aqueous conversion of [Si(C2O4)(OH)4]²⁻ (octahedral, singlet, ligand bound by 2 carboxyl O) to [SiO(C2O4)(OH)2]²⁻ (tetrahedral, singlet, ligand bound by 1 carboxyl O), balanced by liquid water; ligand, in any protonation state: oxalate by ωB97M-V/SMD//B3LYP-D4 with no outer waters (remark: not checked against measurements) → Gibbs energy change under standard-state conditions at 25 °C 12.6 kJ mol⁻¹